With r2SCAN+rVV10, we obtain for LaMnSbO$_6$ (P312, #149) a mean electron mass of 1.30 m_e.
Calculations on a (010)-oriented La$_3$Ir$_3$Ga$_2$ surface (Cmcm, #63) (film thickness 11.8 Å) with PET-OMat-S (machine-learned potential) yield a surface energy of 0.69 J/m2.
Calculations on a (101)-oriented Rb$_2$TeO$_2$F$_4$ surface (I4/m, #87) (film thickness 10.2 Å) with r²SCAN yield an ionization energy of 6.67 eV.
With HISS, we obtain for S substituting for Sb (next to 2 Ga and 2 In) in InGa4P2Sb3 (Cm) (1 in 9) a density of states within about 0.4 eV of the Fermi level of 0.139 states/eV per atom.
Calculations on a neutral germanium-site vacancy (site 1 of 2) in Ge$_2$Si$_3$C$_3$ (Pm, #6) (periodic cell with 32 atoms) with PBEsol yield a density of states within about 0.4 eV of the Fermi level of 0.148 states/eV per atom.
With SCAN, we obtain for a neutral cesium-site vacancy (10-fold site) in Cs$_4$SSe (R-3m, #166) (periodic cell with 24 atoms) a net spin moment of the cell of 1 μB and a largest spin moment on one atom of 0.094 μB.
Calculations on Sm$_2$CN$_2$O$_2$ (P-3m1, #164) with PBEsol yield a net moment of 1.43 μB/atom.
Calculations on Fe2NiGa (I4/mmm) with PBEsol yield an energy of formation of -0.18 eV/atom.